{"compound": "Rb3SeBr", "space_group": "R-3m, rhombohedral", "method": "HSE06", "calculated band gap [eV]": 2.8}
{"compound": "C3H3S2Br", "space_group": "P21/m, monoclinic", "method": "r2SCAN+D4", "volume [Å³ per atom]": 16}